* Co(CO)3(NO) adsorbed on Co/Si-terminated CoSi(100): rev-vdW-DF2 (remark: a pose with a barely broken bond is lower; some starts fell apart, so it may be short-lived) shortest bond from adsorbate Co to surface Si 2.31 Å, shortest bond from adsorbate Co to surface Co 2.63 Å, shortest bond from adsorbate C to surface Co 1.82 Å, shortest bond from adsorbate N to surface Co 1.85 Å, shortest bond from adsorbate O to surface Si 1.79 Å, longest Co-C bond length within the adsorbate 2.11 Å
* Co(CO)2 on Si-terminated CoSi2(111) with 16.1 preadsorbed Si atoms per nm², 1.12 nm² cell: rev-vdW-DF2 shortest bond from adsorbate Co to surface Si 2.26 Å, Co-C bond length within the adsorbate 1.76 Å, C-O bond length within the adsorbate 1.16 Å